DFT results

CrRu₄Al₃ (space group I4/mmm, #139) by r²SCAN → interband ε2 (3 eV) 16, interband ε2 (5 eV) 8.0
Ca₃BCNBr₂ (space group Pnma, #62) by r²SCAN → hole mass (along b) 1.3 m_e, hole mass (along c) 6.7 m_e, hole mass (along a) 15 m_e